Computed values

With B3LYP-D4/C-PCM with 12 explicit outer waters, we obtain for [CuI₂(H₂O)₂]⁻(aq) (tetrahedral shape, 2S + 1 = 1) a mean bond length from Cu to I of 2.649 Å, a mean bond length from Cu to water of 2.220 Å, a number of hydrogen bonds donated to the outer waters of 4 and a number of hydrogen bonds accepted from the outer waters of 7.